r2SCAN+rVV10 on rescaled r2SCAN geometries run on Ti2AlC (space group P63/mmc), interstitial P, under 1 bar of P2, if no compound forms (remark: not checked against measurements; beyond the dilute limit, so only a formal value) finished: log₁₀ solubility of P (P/host atomic ratio) at 100 °C = 17.1, log₁₀ solubility of P (P/host atomic ratio) at 400 °C = 7.3, log₁₀ solubility of P (P/host atomic ratio) at 800 °C = 2.9
RPBE on rescaled r2SCAN geometries run on Ni2Si (space group Pnma), interstitial P, P takes a site of Si and pushes that atom out, under 1 bar of P2, if no compound forms (remark: not checked against measurements; the lowest interstitial has a host atom off its site, which may take a high barrier to reach; in the undisturbed crystal it would dissolve less, bind to vacancies more strongly and perhaps move faster) finished: log₁₀ solubility of P (P/host atomic ratio) at 100 °C = -38.7, log₁₀ solubility of P (P/host atomic ratio) at 400 °C = -23.8, log₁₀ solubility of P (P/host atomic ratio) at 800 °C = -16.9
RPBE on rescaled r2SCAN geometries run on hexagonal TaN (space group P-6m2), P interstitial defect, P kicks out one N and occupies its site, PH3 and H2 partial pressures of 1 bar each, neglecting compound formation (remark: not checked against measurements; the small cell strains the interstitial, raising its energy) finished: log₁₀ solubility of P (P/host atomic ratio) at 100 °C = -90.9, log₁₀ solubility of P (P/host atomic ratio) at 400 °C = -50.1, log₁₀ solubility of P (P/host atomic ratio) at 800 °C = -31.0
RPBE on rescaled r2SCAN geometries run on hexagonal Ti (space group P63/mmc), P bound to a monovacancy, vacancies in thermal equilibrium, PH3 and H2 partial pressures of 1 bar each, neglecting compound formation (remark: not checked against measurements; beyond the dilute limit, so only a formal value) finished: log₁₀ solubility of P (P/host atomic ratio) at 100 °C = 21.3, log₁₀ solubility of P (P/host atomic ratio) at 400 °C = 12.4, log₁₀ solubility of P (P/host atomic ratio) at 800 °C = 8.4
RPBE on rescaled r2SCAN geometries run on Ta (space group Im-3m), P trapped at a vacancy, vacancies in equilibrium, under 1 bar of P2, if no compound forms (remark: not checked against measurements; beyond the dilute limit, so only a formal value) finished: log₁₀ solubility of P (P/host atomic ratio) at 100 °C = 9.6, log₁₀ solubility of P (P/host atomic ratio) at 400 °C = 3.7, log₁₀ solubility of P (P/host atomic ratio) at 800 °C = 1.0